DFT results

DFT-HSE06 run on rhombohedral CaSn4Te5 (calcium tin telluride) [#166] finished: calculated E_g^dir = 0.58 eV, calculated electronic band gap E_g with SOC included = 0.36 eV